Calculated properties

r2SCAN run on NiCoGeSi3 [R3m, No. 160], uniaxial strain ∥ [0001]: +1.6% finished: DOS near EF (about ±0.2 eV) = 0.198 states/eV per atom, energy difference ΔE with respect to the unstrained lattice = 2.306 meV atom⁻¹, longitudinal stress in uniaxial tension (+) or compression (−) = 3.535 GPa
PBEsol run on Rh4CaP3 [P4/mmm, No. 123] finished: lowest zone-center optical phonon frequency (negative if imaginary) = 94.20 cm-1, phonon-limited in-plane resistivity ρab at room temperature = 17.89 μΩ·cm, c-axis resistivity due to electron-phonon scattering at room temperature = 18.55 μΩ·cm, total EPC strength λ = 0.228, mean free path of electrons at room temperature = 13.86 nm
HSE06 run on ordered Mg0.6Zn0.4S0.6Se0.4 [Cm, No. 8] finished: mean separation ⟨d⟩ between zinc and its 4 closest neighbors = 2.403 Å, mean separation ⟨d⟩ between magnesium and its 4 closest neighbors = 2.501 Å
LDA run on Rh4As4SeS3 [R3] (remark: doubtful: it includes the strain energy of another functional's geometry) finished: excess enthalpy over a mechanical mixture of P213 RhAsS and P213 RhAsSe = 9.513 meV atom⁻¹
HSE06+BSE run on Li3PS4 [P-43m, No. 215] finished: binding energy of the first direct exciton = 1.640 eV, index of refraction n at a wavelength of 589 nm accounting for electron-hole attraction = 1.863
HSE06 run on AuPtLa2 [P4/mmm, No. 123] finished: compression modulus = 78 GPa
r2SCANh run on Sc2Sr3O5Te [P4/mmm, No. 123] finished: calculated lowest direct band-gap energy E_dir = 3.452 eV, median optical transition energy E_med = 7.428 eV
r2SCAN+SOC run on Ga2Se2Te [I41md, No. 109], uniaxial strain ∥ [001]: -0.5% finished: energy difference ΔE with respect to the unstrained lattice = 0.093 meV atom⁻¹, longitudinal stress in uniaxial tension (+) or compression (−) = -0.204 GPa
MACE-MPA-0 (machine-learned potential) run on CrB-type ZrSi finished: lowest zone-center optical phonon frequency (negative if imaginary) = 130.7 cm-1
PBEsol+SOC run on B2 RhMn, (110) in-plane biaxial strain of +2.4% finished: calculated VBM–CBM gap = 0.00 eV
r2SCAN run on ordered HfZr0.5Ti0.5N [Amm2, No. 38] finished: average volume per atom = 14.8 Å³/atom
PBEsol run on ordered Sr2.5Ca0.5SnO [I4/mmm, No. 139] finished: compression modulus = 50 GPa
PBEsol run on WMo [C2/m], on the lattice of TaMo finished: DOS near EF (about ±0.2 eV) = 0.548 states/eV per atom, direction-averaged Drude plasma frequency = 7.306 eV, direction-averaged resistivity scaling figure of merit (ρ0λ) = 7.907 10⁻¹⁶ Ω m²
mBEEF run on ordered Cs0.5Rb0.5LiSe [P4mm, No. 99] finished: hole eff. mass (directional harmonic avg.) = 1.085 m₀
PBEsol run on Cu4PtIrMg2 [I4/mmm, No. 139] finished: compression modulus = 156 GPa
PBEsol run on Na3SeO4H [P-43m, No. 215] finished: shear modulus (VRH average) = 15.39 GPa, polycrystalline Young's modulus (Hill) = 40.58 GPa, elastic stiffness constant C11 = 50.90 GPa, elastic stiffness constant C12 = 30.52 GPa, elastic stiffness constant C44 = 20.29 GPa